orthorhombic SrF2 was studied in GLLB-SC, where its calculated direct band gap equals 12.95 eV.